First-principles data

| crystal | space group | case | functional | remark | core-level Ga 2p binding-energy shift (relative to the perfect crystal) [eV] |
|---|---|---|---|---|---|
| zinc-blende GaAs | F-43m | As on Ga's site next to O on As's site, charge -1, atom: Ga with 1 O at 1.89 Å and 3 As at 2.44 to 2.56 Å, 1.9 Å from the defect | HSE06 ΔSCF on r2SCAN geometries | such values missed their lab check, which had only other elements; one k-point can split like atoms by about 0.3 eV; it probably gave Ga-O's shift in GaAs the wrong sign | -0.14 |